r²SCAN+rVV10 predicts that Au2 Ba3 Bi2 (C2/m) has an imaginary part of the interband dielectric function at 0.5 eV of 13, an imaginary part of the interband dielectric function at 0.75 eV of 6.0, an imaginary part of the interband dielectric function at 1 eV of 10, an imaginary part of the interband dielectric function at 1.25 eV of 11, an imaginary part of the interband dielectric function at 1.5 eV of 9.4 and an imaginary part of the interband dielectric function at 2 eV of 9.0.

DFT (r2SCAN) predicts that cubic perovskite BaGeO3 has an imaginary part of the interband dielectric function at 0.5 eV of 2.4, an imaginary part of the interband dielectric function at 0.75 eV of 2.1, an imaginary part of the interband dielectric function at 1 eV of 1.8, an imaginary part of the interband dielectric function at 1.25 eV of 1.5, an imaginary part of the interband dielectric function at 1.5 eV of 1.4 and an imaginary part of the interband dielectric function at 2 eV of 1.1.

DFT (r2SCAN) predicts that Ba1 Ge6 Rh4 (I-42m) has an imaginary part of the interband dielectric function at 3 eV of 18 and an imaginary part of the interband dielectric function at 5 eV of 9.1.

DFT (r2SCAN) gives Au4 Li15 (I-43d) an imaginary part of the interband dielectric function at 0.5 eV of 109, an imaginary part of the interband dielectric function at 0.75 eV of 51, an imaginary part of the interband dielectric function at 1 eV of 33, an imaginary part of the interband dielectric function at 1.25 eV of 28, an imaginary part of the interband dielectric function at 1.5 eV of 18 and an imaginary part of the interband dielectric function at 2 eV of 8.0.

r²SCAN+U predicts that Fe1 O6 Sn1 Sr2 (P4/mmm) has an imaginary part of the interband dielectric function at 0.5 eV of 0.31, an imaginary part of the interband dielectric function at 0.75 eV of 1.5, an imaginary part of the interband dielectric function at 1 eV of 3.6, an imaginary part of the interband dielectric function at 1.25 eV of 2.8, an imaginary part of the interband dielectric function at 1.5 eV of 2.9 and an imaginary part of the interband dielectric function at 2 eV of 1.7.

DFT (r2SCAN) predicts that Au1 In2 (C2/m) has an imaginary part of the interband dielectric function at 0.5 eV of 72, an imaginary part of the interband dielectric function at 0.75 eV of 47, an imaginary part of the interband dielectric function at 1 eV of 37, an imaginary part of the interband dielectric function at 1.25 eV of 33, an imaginary part of the interband dielectric function at 1.5 eV of 38 and an imaginary part of the interband dielectric function at 2 eV of 30.

DFT (r2SCAN) gives La1 Si3 Ti1 (P63/mmc) an imaginary part of the interband dielectric function at 0.5 eV of 33, an imaginary part of the interband dielectric function at 0.75 eV of 26, an imaginary part of the interband dielectric function at 1 eV of 39, an imaginary part of the interband dielectric function at 1.25 eV of 25, an imaginary part of the interband dielectric function at 1.5 eV of 19 and an imaginary part of the interband dielectric function at 2 eV of 17.

DFT (r2SCAN) gives Pd5 Sb1 Zn2 (Fmm2) an imaginary part of the interband dielectric function at 3 eV of 10 and an imaginary part of the interband dielectric function at 5 eV of 6.3.

r²SCAN+rVV10 gives Sb2 Yb1 Zn2 (P-3m1) an imaginary part of the interband dielectric function at 3 eV of 22 and an imaginary part of the interband dielectric function at 5 eV of 10.

DFT (r2SCAN) gives Ga2 In1 La8 (Immm) an imaginary part of the interband dielectric function at 3 eV of 10 and an imaginary part of the interband dielectric function at 5 eV of 5.3.

DFT (r2SCAN) predicts that Ga1 Se5 Y6 (C2/m) has an imaginary part of the interband dielectric function at 0.5 eV of 20, an imaginary part of the interband dielectric function at 0.75 eV of 5.3, an imaginary part of the interband dielectric function at 1 eV of 3.3, an imaginary part of the interband dielectric function at 1.25 eV of 3.9, an imaginary part of the interband dielectric function at 1.5 eV of 7.6 and an imaginary part of the interband dielectric function at 2 eV of 6.3.

DFT (r2SCAN) gives Ag4Zn8Al (Pmm2) an imaginary part of the interband dielectric function at 3 eV of 13 and an imaginary part of the interband dielectric function at 5 eV of 2.8.